Q: What does DFT (r2SCAN) give for K2ZnSb(SH)S3 in P-1?
A: The static εr is 8.

Q: What does HSE06+SOC give for electrons in CaTi4O9 in P4/n?
A: The highest power factor normalised by the relaxation time at room temperature is 12 ×10¹⁰ W/(m K² s), the highest power factor normalised by the relaxation time at 600 K is 23 ×10¹⁰ W/(m K² s) and the highest power factor normalised by the relaxation time at 900 K is 31 ×10¹⁰ W/(m K² s).